DFT results

C9H5N (space group P-1), -0.75% equibiaxial strain in (001) by r2SCAN+rVV10 => computed energy band gap 3.04 eV
KYbO2 (space group R-3m), on the lattice of RbYbO2 by HSE06 (remark: 4f levels left out) => computed energy band gap 5.01 eV
K2Sb2SSe3 (space group P1), under 6 GPa by HSE06 => computed energy band gap 1.19 eV
PdTl2Br4Cl2 (space group I4/mmm) by HSE06 => computed energy band gap 1.13 eV
Na2Ta2Se3S (space group P3m1) by r2SCAN => computed energy band gap 0.70 eV
PtTi4Al5 (space group P4/m), -1.2% [001] uniaxial strain by HSE06 => computed energy band gap 0.00 eV
TaTi6 (space group I4/mmm) by HISS => computed energy band gap 0.00 eV
TiRhCoCd (space group I-4m2), on the lattice of TiRhCoIn by LDA => computed energy band gap 0.00 eV
In5GaP4Sb2 (space group Pmm2) by LDA => computed energy band gap 0.00 eV
Al2TaC2 (space group C2/c) by BEEF-vdW => computed energy band gap 0.00 eV
Cs4Ag2PAs (space group Amm2), +1.6% equibiaxial strain in (100), other strain components zero by HSE06 => computed energy band gap 1.65 eV
TiSnPtS6 (space group R3) by r2SCAN+D3(BJ) => computed energy band gap 0.80 eV